Calculated properties

Task: estimate the r2SCAN+rVV10 result for Li$_6$Cd$_5$SnSb$_4$ [P1].
Answer: net moment 0.0 μB/atom

Q: What does DFT-r2SCAN give for PtGe2 [Fm-3m]?
A: The net moment is 0.0 μB/atom.

Task: estimate the r2SCAN+U result for CrVO$_2$ClF [I4/m].
Answer: net moment 0.0 μB/atom

Q: What does r2SCAN+U give for NiTiGe$_2$O$_7$ [P1]?
A: The net moment is 0.0 μB/atom.

Q: What does r2SCAN+rVV10 give for AgCuHgGeSe4 [I-4]?
A: The net moment is 0.0 μB/atom.

Q: What does DFT-r2SCAN give for Ag$_2$PdO$_3$ [R3c]?
A: The net moment is 0.0 μB/atom.

Q: What does r2SCAN+U give for Cu$_4$Ti$_3$O$_8$ [R$\bar{3}$m]?
A: The net moment is 0.0 μB/atom.

Q: What does DFT-r2SCAN give for Y$_2$Pt$_3$Cu [R$\bar{3}$m]?
A: The net moment is 0.0 μB/atom.

Q: What does r2SCAN+D4 give for Al$_4$V$_2$O$_{11}$ [P321]?
A: The net moment is 0.0 μB/atom.

Task: estimate the DFT-r2SCAN result for Zr$_2$InC [R$\bar{3}$m].
Answer: net moment 0.0 μB/atom

Q: What does DFT-r2SCAN give for Y$_2$InN$_3$ [Immm]?
A: The net moment is 0.0 μB/atom.

Task: estimate the DFT-r2SCAN result for Ni$_{12}$Ga$_6$Si [R$\bar{3}$].
Answer: net moment 0.0 μB/atom

Task: estimate the r2SCAN+rVV10 result for TiTeS [P3m1].
Answer: net moment 0.0 μB/atom

Q: What does r2SCAN+rVV10 give for Ti2N2ICl [Pmma]?
A: The net moment is 0.0 μB/atom.

Q: What does r2SCAN+rVV10 give for Ba4AgHgGeAs [P4/mmm]?
A: The net moment is 0.0 μB/atom.

Task: estimate the DFT-r2SCAN result for Ti$_3$BN [Cmcm] (remark: the magnetic order is undecided).
Answer: net moment 0.1 μB/atom

Q: What does DFT-r2SCAN give for Ir$_2$Al$_3$ [I4/mmm] (remark: the magnetic order is undecided)?
A: The net moment is 0.0 μB/atom.

Q: What does DFT-r2SCAN give for Tl$_8$SeSBr$_4$ [I$\bar{4}$]?
A: The net moment is 0.0 μB/atom.

Q: What does DFT-r2SCAN give for MgRhPdSb [P4/nmm]?
A: The net moment is 0.0 μB/atom.

Task: estimate the DFT-r2SCAN result for α-BeO.
Answer: net moment 0.0 μB/atom

Q: What does vdW-DF3-opt2 give for InSn$_2$As$_2$ [R$\bar{3}$m]?
A: The net moment is 0.0 μB/atom.

Q: What does DFT-HSE06 give for LuTiTaO$_6$ [P2$_1$/c]?
A: The net moment is 0.0 μB/atom.

Q: What does r2SCAN+rVV10 give for RhH$_3$ [Cmcm]?
A: The net moment is 0.0 μB/atom.

Q: What does DFT-r2SCAN give for wurtzite BeSe?
A: The net moment is 0.0 μB/atom.